Simulation summary

| Formula | Symmetry | System | Functional | Remark | Result | experiment |
|---|---|---|---|---|---|---|
| Al7 In1 N8 | Cm | Ca substitutional on Al, an ordered alloy, on the 2a site with 4 N neighbours at a mean 1.91 Å | DD-RSH-CAM | this method missed its lab check | transition level above valence band (0/-1) 1.45 eV; transition level below conduction band (0/-1) 3.78 eV | - |
| monoclinic hafnium dioxide | P2₁/c | interstitial Mn atom | r2SCAN with HSE06 band edges | a lower state may be missing; less sure for a partly filled d or f shell; a charge may not be stable; the host's gap may be too narrow | transition level above valence band (+1/0) 4.67 eV; transition level below conduction band (+1/0) 1.01 eV; transition level above valence band (0/-1) 4.69 eV; transition level below conduction band (0/-1) 0.99 eV | - |
| an adatom of Sb on free-standing monolayer antimonene (buckled honeycomb) | - | - | HSE | such values missed their lab check | transition level above valence band (+1/0) -0.14 eV; transition level below conduction band (+1/0) 1.94 eV; transition level relative to the vacuum level (+1/0) -5.38 eV; transition level above valence band (0/-1) 1.35 eV; transition level below conduction band (0/-1) 0.45 eV; transition level relative to the vacuum level (0/-1) -3.89 eV | - |
| oxygen interstitial (O_i) in low-density amorphous InGaZnO₄, density 5.24 g/cc | - | at a site where it rests at charge 0 as a peroxide ion, with O bonded to Ga at 1.93 Å, Zn at 2.25 Å, In at 2.48 Å, and O bonded to Zn at 2.11 Å, In at 2.15 Å, Zn at 2.38 Å | HSE | a learned potential made the glass; not checked against measurements, and a related check on crystals missed; one site in one model | transition level above valence band (0/-2) 1.50 eV | - |
| monoclinic ZrO2 | P21/c | Ni on Zr's site | DD-RSH-CAM | less sure for a partly filled d or f shell; this method missed its lab check | transition level above valence band (+2/+1) 1.19 eV; transition level below conduction band (+2/+1) 5.10 eV; transition level above valence band (+1/-2) 1.86 eV; transition level below conduction band (+1/-2) 4.42 eV | - |
| Fe on Pt's site in free-standing monolayer 1T-PtSe2 | - | - | r2SCAN+rVV10 | such values missed their lab check | transition level above valence band (+1/0) -0.10 eV; transition level below conduction band (+1/0) 1.67 eV; transition level relative to the vacuum level (+1/0) -6.05 eV; transition level above valence band (0/-1) 1.26 eV; transition level below conduction band (0/-1) 0.32 eV; transition level relative to the vacuum level (0/-1) -4.69 eV | - |
| cubic La2O3 | Ia-3 | Ge on La's site, on the 8a site with 6 O neighbours at a mean 2.45 Å | r2SCAN with HSE06 band edges | r2SCAN misplaces the host's 4f levels; the host's gap may be too narrow; this method missed its lab check | transition level above valence band (+1/-1) 2.92 eV; transition level below conduction band (+1/-1) 2.00 eV | - |
| magnesium aluminium oxide spinel | Fd-3m | Cu substitutional on Mg | DD-RSH-CAM | less sure for a partly filled d or f shell; the carriers may be the host's own; a charge may not be stable; the host's gap may be too wide; this method missed its lab check | transition level above valence band (+3/+1) 1.43 eV; transition level below conduction band (+3/+1) 7.80 eV | - |
| an adatom of Ti on free-standing monolayer 2H-MoTe2 | - | - | rev-vdW-DF2 | the same atoms are lower as another defect; such values missed their lab check | transition level above valence band (0/-1) 1.24 eV; transition level below conduction band (0/-1) -0.13 eV; transition level relative to the vacuum level (0/-1) -3.84 eV | - |
| an adatom of Cl on free-standing monolayer SnS (puckered) | - | - | rev-vdW-DF2 | one charge is never the lowest in HSE06 (negative U); such values missed their lab check | transition level above valence band (0/-1) 0.47 eV; transition level below conduction band (0/-1) 1.04 eV; transition level relative to the vacuum level (0/-1) -4.32 eV | - |
| 3R-molybdenum(IV) sulfide | R3m | Ta substitutional on Mo | DD-RSH-CAM + a hydrogenic model with r2SCAN's band mass | spin-orbit coupling matters here, and is left out; less sure for a partly filled d or f shell; this method missed its lab check | transition level above valence band (0/-1) 0.08 eV; transition level below conduction band (0/-1) 1.30 eV | - |
| substitutional defect N_W in an unsupported WSi₂N₄ sheet one monolayer thick | - | - | rev-vdW-DF2 | such values missed their lab check | transition level above valence band (+1/0) 0.00 eV; transition level below conduction band (+1/0) 2.08 eV; transition level relative to the vacuum level (+1/0) -5.35 eV; transition level above valence band (0/-1) 0.96 eV; transition level below conduction band (0/-1) 1.12 eV; transition level relative to the vacuum level (0/-1) -4.39 eV | - |
| 4H-carborundum | - | S substitutional on Si, on the quasi-cubic site of Si, net spin 0 μB at charge 0 and 1 μB at charge -1, in a metastable form at charge 0 | DD-r2SCAN | - | transition level above valence band (0/-1) 2.96 eV; transition level below conduction band (0/-1) 0.54 eV | - |
| elemental silicon | - | interstitial C atom, in its lowest form at each charge | DD-r2SCAN | - | transition level above valence band (+1/0) 0.30 eV; pressure coefficient of the transition level's height above the valence band (+1/0) -10 meV/GPa; pressure coefficient of the transition level's depth below the conduction band (+1/0) -7 meV/GPa | Si (Fd-3m): defect level above the valence band 0.27 eV (for C, interstitial C, donor (+/0)) |
| oxygen interstitial defect in a-Ga-Zn-O, Ga/Zn = 1/5 | - | at a site where it rests at charge 0 as a peroxide ion, with O bonded to Ga at 1.94 Å, Zn at 2.05 Å, Zn at 2.23 Å, and O bonded to Zn at 1.97 Å, Zn at 2.14 Å | r²SCAN | a learned potential made the glass; not checked against measurements, and a related check on crystals missed; one site in one model | transition level above valence band (0/-2) 0.36 eV | - |
| quartz (silicon(IV) oxide) | P3₂21 | Cu substitutional on Si, net spin 2 μB at charge -1 and 1 μB at charge -2 | HISS | this method missed its lab check | transition level above valence band (-1/-2) 4.76 eV; transition level below conduction band (-1/-2) 4.21 eV | - |
| h-BN | P63/mmc | Pb on B's site | DD-RSH-CAM | spin-orbit coupling matters here, and is left out; a charge may not be stable; this method missed its lab check | transition level above valence band (-1/-2) 6.65 eV; transition level below conduction band (-1/-2) 0.08 eV | - |
| Janus 2H MoSSe monolayer (no substrate) with substitutional S_Mo | - | - | r2SCAN+rVV10 + SOC | an unsure charge correction; such values missed their lab check | transition level above valence band (-1/-2) 2.24 eV; transition level below conduction band (-1/-2) -0.65 eV; transition level relative to the vacuum level (-1/-2) -3.57 eV | - |
| gallium monophosphide | - | Ni substitutional on Ga | r2SCAN with HSE06 band edges | less sure for a partly filled d or f shell; a charge may not be stable; this method missed its lab check | transition level above valence band (-2/-3) 2.24 eV; transition level below conduction band (-2/-3) 0.02 eV | - |
| C-type yttrium(III) oxide | - | interstitial Ta atom | r2SCAN with HSE06 band edges | a lower state may be missing; spin-orbit coupling matters here, and is left out; less sure for a partly filled d or f shell; the host's gap may be too narrow | transition level above valence band (+2/+1) 4.18 eV; transition level below conduction band (+2/+1) 1.47 eV; transition level above valence band (+1/0) 4.50 eV; transition level below conduction band (+1/0) 1.15 eV; transition level above valence band (0/-1) 5.02 eV; transition level below conduction band (0/-1) 0.63 eV | - |
| one N atom replacing one O atom in amorphous In-Ga oxide (In:Ga atomic ratio 1:1) | - | at an O site originally bonded to Ga at 1.82 Å, Ga at 2.01 Å, In at 2.16 Å, In at 2.20 Å | r²SCAN | a learned potential made the glass; not checked against measurements, and a related check on crystals missed; one site in one model; includes a lasting rearrangement of the glass | transition level above valence band (+1/-1) 1.48 eV | - |
| dysprosium(III) oxide | Ia-3 | B substitutional on O | G0W0@r2SCAN + r2SCAN relaxation energies | the host's gap may be too narrow; the carriers probably lie mostly on the host's atoms; not converged with the cell's size; not checked against measurements; 4f levels left out | transition level above valence band (+3/+2) 3.74 eV | - |
| ScAl7N8 | Cm | interstitial Si, an ordered alloy | DD-RSH-CAM | a lower state may be missing; the guest may have taken a host atom's site; a charge may not be stable; this method missed its lab check | transition level above valence band (+4/+3) 3.01 eV; transition level below conduction band (+4/+3) 3.00 eV; transition level above valence band (+3/+2) 3.08 eV; transition level below conduction band (+3/+2) 2.93 eV | - |
| a-InGaZnO (In:Ga:Zn = 2:3:1) with one O atom replaced by N | - | at an O site originally bonded to Ga at 1.98 Å, In at 2.14 Å, In at 2.20 Å, In at 2.28 Å | HSE | a learned potential made the glass; not checked against measurements, and a related check on crystals missed; one site in one model | transition level above valence band (+1/-1) 1.64 eV | - |